formula  symmetry  case  functional  remark  result
Ga$_{3}$Se$_{2}$S  -  nanosheet, under an in-plane biaxial strain of -1.5%  AM05  -  electron affinity χ 3.5 eV
Sn$_{2}$PbS$_{3}$ (tin lead sulfide)  No. 164  -  DFT-PBEsol  -  formation enthalpy -0.5 eV per atom
L12 Fe3Ni  Pm-3m  -  DFT-PBEsol  doubtful  K$_{0}$ 60 GPa
Ag$_{4}$Cu$_{3}$Al intermetallic  No. 25  +3% (100) biaxial strain  r2SCAN+D3(BJ)  -  DOS within ~0.2 eV of E$_{F}$ 0.314 states/eV per atom